DFT-r2SCAN gives the Zr-C pair (Zr on Cu's site and interstitial C) in Cu (Fm-3m) (108-site supercell, 2.42 Å apart, sharing 3 host neighbours, C beside 6 Cu) a relaxation volume change ΔV_rel on pairing of -0.7 Å³, a max. displacement of a matrix atom of 0.39 Å, a Zr Bader charge of 1.61 e, a shortest zirconium-copper distance of 2.63 Å, a displacement of Zr from the ideal lattice site of 0.24 Å and a C Bader charge of -1.06 e.
DFT-r2SCAN gives the complex of substitutional Cu_Al with off-centre F_Al in aluminum (Fm-3m, No. 225) (cell with 108 lattice sites, actual separation 4.26 Å, nominal site separation 2.82 Å, no bridging host atom, F 3-fold coordinated to Al) a relaxation volume change ΔV_rel on pairing of 0.7 Å³, a max. displacement of a matrix atom of 0.17 Å, a Cu Bader charge of -0.87 e, a shortest copper-aluminum distance of 2.72 Å, a displacement of Cu from the ideal lattice site of 0.07 Å and a F Bader charge of -1.05 e.